InAlN2O8 (C2)
functional: SevenNet-l3i5 (machine-learned potential)
lowest zone-center optical phonon frequency (negative if imaginary): 78.51 cm⁻¹

Ge3C (P-4m2)
functional: GFN1-xTB (tight binding)
lowest zone-center optical phonon frequency (negative if imaginary): 78.18 cm⁻¹

Ag2SiO3 (Cmcm)
functional: SevenNet-l3i5 (machine-learned potential)
lowest zone-center optical phonon frequency (negative if imaginary): 19.48 cm⁻¹

ordered Sn0.25Si0.75 (P-4m2), +3% (001) biaxial strain
functional: PET-OMat-S (machine-learned potential)
lowest zone-center optical phonon frequency (negative if imaginary): 106.5 cm⁻¹